formula & system & theory & remark & result \\
\hline
Si(111), with one H on each top Si atom, after 7.8 exchanges per nm² of H for Br & one impact of a neutral 25 eV Ar atom, incident along the normal, aimed at a point 0.1 Å from the highest Si atom, on a line that passes 0.10 Å from Br 2.2 Å above the top and 0.10 Å from Si at the top, slab at 0 K, depths below the host's highest atom, negative above it & r2SCAN molecular dynamics & one trajectory, not a mean & slab kinetic energy at 1.2 fs 0.00 eV; slab kinetic energy at 7.1 fs 0.00 eV; slab kinetic energy at 13 fs 0.00 eV; slab kinetic energy at 19.2 fs 0.14 eV; slab kinetic energy at 26.8 fs 5.69 eV; slab kinetic energy at 33.9 fs 15.67 eV \\
amorphous SiO2 with 1.4 free OH per nm² & one impact of a neutral 25 eV Ne atom, incident along the normal, aimed at a point 0.1 Å from the highest Si atom, on a line that passes 1.28 Å from O at the top and 1.96 Å from H 0.1 Å above the top, slab at 0 K, depths below the host's highest atom, negative above it & r2SCAN molecular dynamics & the total energy wasn't well conserved; one trajectory, not a mean; a learned potential made the glass & slab kinetic energy at 30.1 fs 10.99 eV; slab kinetic energy at 37.6 fs 9.92 eV; slab kinetic energy at 45.1 fs 7.44 eV; slab kinetic energy at 85.6 fs 7.29 eV; slab kinetic energy at 247.2 fs 7.50 eV \\
bare Mo(110) slab & one impact of a neutral 5 eV F atom, incidence along the surface normal, impact parameter 0.87 Å with respect to first-layer Mo and 0.84 Å with respect to Mo at 2.1 Å depth, surface temperature 0 K, depth counted downward from the top host atom & r2SCAN molecular dynamics & one trajectory, not a mean & slab kinetic energy at 39.8 fs 2.40 eV; slab kinetic energy at 47.3 fs 1.81 eV; slab kinetic energy at 137.6 fs 2.06 eV; slab kinetic energy at 261.5 fs 1.90 eV; slab kinetic energy at 396.2 fs 2.63 eV; slab kinetic energy at 596.7 fs 2.23 eV \\